Computed values

DFT-PBEsol gives VPbO2 (R-3m) (+1% uniaxial strain along [1-100]) a lowest optical phonon at the zone centre (negative if imaginary) of 31.12 cm⁻¹. DFT (LDA) predicts that Fe3As2 (P-3m1) has a density of states within about 0.2 eV of the Fermi level of 1.178 states/eV per atom, a spin polarisation near the Fermi level of -31.15 % and a largest spin moment on one atom of 0.488 μB. DFT-PBEsol gives Al2In2P3As (P-4m2) (remark: without LO-TO splitting) a highest zone-center phonon frequency of 412 cm⁻¹. r2SCAN+SOC predicts that Mo5Ti (Cmmm) has a volume of 15.6 Å³ per atom.